InGaZnO4 [P2/m], Sn on In's site next to a vacancy of In, Ga and Zn ordered in rows, charge -1, spin 1/2, on the In site with 6 O at a mean 2.19 Å and the In site with 6 O at a mean 2.19 Å, about C1 symmetry, nucleus: Sn with 6 O at 1.98 to 2.19 Å, part of the defect, 5.31 Å from the atom with the most spin / PBEsol on HSE06 geometries / Voronoi atomic spin population ρ: 0.000 electrons
low quartz (silicon dioxide), oxygen interstitial (O_i), charge -1, spin 1/2, about C1 symmetry, nucleus: Si with 5 O at 1.65 to 1.82 Å, 1.82 Å from the atom with the most spin / HSE06 (remark: the isotropic part lacks core polarization) / ²⁹Si isotropic hf coupling (Axx + Ayy + Azz)/3: 54.3 MHz / A_dip(²⁹Si) (A∥ = A_iso + 2A_dip): -2.04 MHz
monoclinic hafnium dioxide [P2_1/c, No. 14], substitutional arsenic on the hafnium site (AsHf), charge state +1 / r2SCAN (remark: such values missed their lab check, which had only other elements; the frozen core may make Hf's shifts 10 to 20% too large) / initial-state Hf 4f core-level shift ΔEB with respect to the perfect crystal for the atom at 3.1 Å from the defect centre: 0.21 eV / initial-state Hf 4f core-level shift ΔEB with respect to the perfect crystal for the atom at 3.3 Å from the defect centre: 0.34 eV / initial-state Hf 4f BE shift vs. the perfect crystal (avg. of 2 atoms, 3.4 Å from defect center): 0.23 eV / initial-state Hf 4f BE shift vs. the perfect crystal (avg. of 2 atoms, 3.6 Å from defect center): -0.01 eV / initial-state Hf 4f core-level shift ΔEB with respect to the perfect crystal for the atom at 3.8 Å from the defect centre: 0.51 eV
hcp ruthenium metal [P6_3/mmc, No. 194], substitutional magnesium dopant (MgRu) / RPBE (remark: the same calculation in PBEsol missed its lab check) / Ω_rel: 2.8 Å3 / slope of the defect formation energy versus biaxial strain in the (001) plane (tensile positive): -36 meV/% / slope of defect formation energy vs. axial tensile strain, uniaxial stress in the [100] direction: -13 meV/%
otherwise hydrogen-saturated 2×1 silicon (001) surface, band of the symmetric Si-H stretch of SiH3 bonded to Ge (one mode per cell) at the reacting site after the step SiH3Cl(g) → SiH3* + Cl* (at neighbouring atoms of two dimers in one row (bare Ge and bare Ge)), cell area 2.4 nm² / rev-vdW-DF2 (remark: the product may have lower forms) / mean internuclear distance r of the bonds taking part in the stretch: 1.496 Å
SiH3OH adsorbed on Mo(110) / r2SCAN+rVV10//rev-vdW-DF2 (remark: the same calculation in rev-vdW-DF2 missed its lab check on binding energies; some starts fell apart, so it may be short-lived) / harmonic ΔG_ads at 200 °C, 10 Pa: -1.71 eV / harmonic ΔG_ads at 300 °C, 10 Pa: -1.45 eV / harmonic ΔG_ads at 400 °C, 10 Pa: -1.19 eV
O out-diffusion at Al-terminated Al3Ta(110), 10.0 at./nm² of adsorbed O (7 per simulation cell), weakest-bound atom migrating from the deeper (2.15–5 Å) to the shallower (≤ 2.15 Å) subsurface region, most stable site in each, others as surface spectators / BEEF-vdW + harmonic transition-state theory on rescaled rev-vdW-DF2 geometries and vibrations (remark: not checked against measurements) / decadic logarithm of the 200 °C rate coefficient in s⁻¹: 10.8 / decadic logarithm of the 300 °C rate coefficient in s⁻¹: 11.2 / decadic logarithm of the 400 °C rate coefficient in s⁻¹: 11.4
amorphous phase of Si3N4, reaction Si-N + HF → Si-F + H-N of one molecule with one Si-N bond, bond with the minimum transition-state energy among those sampled / rev-vdW-DF2 on r2SCAN+rVV10 geometries (remark: barely checked against measurements; a learned potential made the glass; probably about 0.2 eV too low, to judge by coupled cluster on molecules; the molecule may have easier ways to react; the attacked bond doesn't fully break) / activation energy Ea from the lowest-energy pre-reaction state at the bond: 0.28 eV